Calculated properties

| Formula | Symmetry | Method | Result |
|---|---|---|---|
| LaCu2Ge2 | I4/mmm | AM05 | calculated electronic band gap 0.00 eV |
| AgPt₂Cu | Pmmm | EAM (force field) | lowest zone-center optical phonon frequency (negative if imaginary) 71.01 cm^-1 |
| SnZrPb₂O₇ | C2 | DFT-PBEsol | ΔEf -1.58 eV per atom |
| LiLaPtSn | F-43m | DFT (r2SCAN) | ΔEf -0.92 eV per atom |